Computed values

r2SCAN meta-GGA predicts that Pd₂PtAl (P4/mmm, no. 123) has a density of 12.42 g/cm³, a mean distance to the nearest neighbour of 2.631 Å, a lattice constant a of 2.849 Å, a lattice constant c of 7.163 Å and a mean distance from the Pt site to its 12 nearest neighbours of 2.842 Å.
r2SCAN+D3(BJ) predicts that TeSe₂ (R3̄m, no. 166) has a density of 5.664 g/cm³, a mean distance to the nearest neighbour of 2.814 Å, a lattice constant a of 3.935 Å, a lattice constant c of 18.73 Å and a shortest distance from Te to another atom of 2.814 Å.